Simulation summary

## ordered MgS$_{0.2}$Te$_{0.2}$Se$_{0.6}$ (Cm)
r2SCAN results
excess enthalpy over a mechanical mixture of Imm2 Mg$_5$SSe$_4$ and Imm2 Mg$_5$STe$_4$: 8.416 meV per atom